1. Ti solute atom at the [1-10]-axis Σ11 symmetric tilt CSL boundary on the (113) plane of fcc Ir, most stable site, one solute atom per 0.86 nm²: r²SCAN shortest Ti-Ir distance from the solute 2.64 Å, Bader charge of the titanium solute 1.61 e, V_Voronoi of the Ti solute 14.1 Å3